Simulation summary

When HfSi2P4 (R-3m) is calculated with DFT (r2SCAN), the ρ is 4.12 g cm⁻³, the E_coh per atom is 4.65 eV atom⁻¹ and the electronic density of states at the Fermi level N(E_F) is 0.157 per eV per atom.
We ran DFT (r2SCAN) on MgPd5Si (P4/mmm) and found that its ρ is 9.09 g cm⁻³, its energy relative to the most stable decomposition products is -1 meV per atom, its E_coh per atom is 4.44 eV atom⁻¹ and its electronic density of states at the Fermi level N(E_F) is 0.31 per eV per atom.
We ran DFT (r2SCAN) on CuO2Pd (Pmmm) and found that its ρ is 7.19 g cm⁻³, its energy relative to the most stable decomposition products is 47 meV per atom, its E_coh per atom is 4.08 eV atom⁻¹ and its electronic density of states at the Fermi level N(E_F) is 0.28 per eV per atom.
We ran r2SCAN+rVV10 on Rb3S12Sc8 (P2/m) (spin-unpolarized) and found that its ρ is 3.21 g cm⁻³, its E_coh per atom is 5.28 eV atom⁻¹ and its electronic density of states at the Fermi level N(E_F) is 0.286 per eV per atom.
We ran DFT (r2SCAN) on CuPd2Sb (Fm-3m) and found that its ρ is 10.50 g cm⁻³, its energy relative to the most stable decomposition products is 52 meV per atom, its E_coh per atom is 3.93 eV atom⁻¹ and its electronic density of states at the Fermi level N(E_F) is 0.52 per eV per atom.
When CdH6N2O6P2 (P21) is calculated with r2SCAN+D4, the ρ is 3.10 g cm⁻³ and the energy relative to the most stable decomposition products is 14 meV per atom.
When B6N20Sr21 (Pm) is calculated with DFT (r2SCAN), the ρ is 4.30 g cm⁻³, the energy relative to the most stable decomposition products is 43 meV per atom and the E_coh per atom is 4.65 eV atom⁻¹.
We ran DFT (r2SCAN) on Th2O2Se (P-3m1) and found that its ρ is 9.87 g cm⁻³, its energy relative to the most stable decomposition products is 30 meV per atom and its E_coh per atom is 7.20 eV atom⁻¹.
When CrSb2O6 (C2/c) is calculated with r2SCAN+U, the ρ is 6.24 g cm⁻³ and the energy relative to the most stable decomposition products is 14 meV per atom.
When Ge2Ir2LiSn2 (R-3m) is calculated with DFT (r2SCAN), the ρ is 10.52 g cm⁻³, the energy relative to the most stable decomposition products is 110 meV per atom, the E_coh per atom is 4.54 eV atom⁻¹ and the electronic density of states at the Fermi level N(E_F) is 0.22 per eV per atom.
When Ti3C (R-3m) is calculated with DFT-PBEsol, the ρ is 4.64 g cm⁻³, the energy relative to the most stable decomposition products is 26 meV per atom and the electronic density of states at the Fermi level N(E_F) is 0.63 per eV per atom.
We ran DFT (r2SCAN) on SmZr2N3 (P-3m1) and found that its ρ is 7.88 g cm⁻³, its energy relative to the most stable decomposition products is 12 meV per atom and its electronic density of states at the Fermi level N(E_F) is 0.27 per eV per atom.
We ran r2SCAN+U on high-pressure delta-vanadia and found that its ρ is 4.23 g cm⁻³ and its energy relative to the most stable decomposition products is 46 meV per atom. In experiments on V2O5 (Pmmn), the density is 3.35 g/cm³ (298 K).
We ran DFT (r2SCAN) on Ag5AlSn2 (Pmm2) and found that its ρ is 8.83 g cm⁻³, its energy relative to the most stable decomposition products is 117 meV per atom, its E_coh per atom is 2.98 eV atom⁻¹ and its electronic density of states at the Fermi level N(E_F) is 0.27 per eV per atom.
When cupric bisulfate (P21/c) is calculated with DFT-PBEsol, the ρ is 2.93 g cm⁻³ and the energy relative to the most stable decomposition products is 18 meV per atom.
We ran hybrid DFT (HSE06) on Cd15Ga16N16O16Sn (P1) and found that its ρ is 6.53 g cm⁻³.
When BNi12Pd4 (Im-3m) is calculated with DFT (r2SCAN), the ρ is 9.78 g cm⁻³, the energy relative to the most stable decomposition products is 90 meV per atom, the E_coh per atom is 4.60 eV atom⁻¹ and the electronic density of states at the Fermi level N(E_F) is 1.29 per eV per atom.
When sodium tetratitanate (P-3c1) is calculated with DFT-PBEsol, the ρ is 3.72 g cm⁻³ and the energy relative to the most stable decomposition products is 16 meV per atom.
When tetragonal Bi2Pd is calculated with DFT (r2SCAN), the ρ is 11.50 g cm⁻³, the E_coh per atom is 3.04 eV atom⁻¹ and the electronic density of states at the Fermi level N(E_F) is 0.43 per eV per atom. As measured, it has a density of 11.87 g/cm³ (β, X-ray density).
We ran r2SCAN+rVV10 on CuHgInTe3 (Cm) and found that its ρ is 6.72 g cm⁻³, its energy relative to the most stable decomposition products is 4 meV per atom and its E_coh per atom is 2.78 eV atom⁻¹.
We ran r2SCAN+rVV10 on bismuth arsenide (R3c) and found that its ρ is 7.86 g cm⁻³, its energy relative to the most stable decomposition products is 66 meV per atom and its E_coh per atom is 2.78 eV atom⁻¹.
We ran DFT (r2SCAN) on MoCoB4 (Pmma) and found that its ρ is 6.37 g cm⁻³, its energy relative to the most stable decomposition products is 148 meV per atom, its E_coh per atom is 6.03 eV atom⁻¹ and its electronic density of states at the Fermi level N(E_F) is 0.22 per eV per atom.
When CaO4Y2 (Fd-3m) is calculated with DFT (r2SCAN), the ρ is 4.23 g cm⁻³, the energy relative to the most stable decomposition products is 56 meV per atom and the E_coh per atom is 6.72 eV atom⁻¹.
We ran DFT (r2SCAN) on NiRh3 (Cmcm) and found that its ρ is 11.57 g cm⁻³, its energy relative to the most stable decomposition products is 34 meV per atom, its E_coh per atom is 5.21 eV atom⁻¹ and its electronic density of states at the Fermi level N(E_F) is 1.04 per eV per atom.
When Cu2Ir2Zn3 (Ibam) is calculated with DFT (r2SCAN), the ρ is 12.51 g cm⁻³, the energy relative to the most stable decomposition products is 187 meV per atom, the E_coh per atom is 3.79 eV atom⁻¹ and the electronic density of states at the Fermi level N(E_F) is 0.32 per eV per atom.
When Be5N4Ti (P63/mmc) is calculated with DFT (r2SCAN), the ρ is 3.45 g cm⁻³, the energy relative to the most stable decomposition products is 152 meV per atom and the E_coh per atom is 5.44 eV atom⁻¹.
We ran r2SCAN+rVV10 on Cs2In15Sc15Te32 (R-3m) and found that its ρ is 5.66 g cm⁻³, its energy relative to the most stable decomposition products is 76 meV per atom, its E_coh per atom is 3.86 eV atom⁻¹ and its electronic density of states at the Fermi level N(E_F) is 0.11 per eV per atom.
We ran DFT (r2SCAN) on AgCu4La (F-43m) and found that its ρ is 8.71 g cm⁻³, its energy relative to the most stable decomposition products is 9 meV per atom, its E_coh per atom is 3.88 eV atom⁻¹ and its electronic density of states at the Fermi level N(E_F) is 0.42 per eV per atom.
When Ir3AsP (I4/mmm) is calculated with DFT (r2SCAN), the ρ is 13.18 g cm⁻³, the energy relative to the most stable decomposition products is 153 meV per atom, the E_coh per atom is 5.82 eV atom⁻¹ and the electronic density of states at the Fermi level N(E_F) is 0.34 per eV per atom.
When LiSiSe2 (P-1) is calculated with DFT (r2SCAN), the ρ is 3.53 g cm⁻³, the energy relative to the most stable decomposition products is -6 meV per atom and the E_coh per atom is 3.69 eV atom⁻¹.
When F8SbSc (C2/m) is calculated with DFT (r2SCAN), the ρ is 3.06 g cm⁻³, the energy relative to the most stable decomposition products is -11 meV per atom and the E_coh per atom is 4.48 eV atom⁻¹.
We ran r2SCAN+rVV10 on C3Lu2Y2 (I-4) and found that its ρ is 8.18 g cm⁻³, its energy relative to the most stable decomposition products is 31 meV per atom and its E_coh per atom is 6.32 eV atom⁻¹.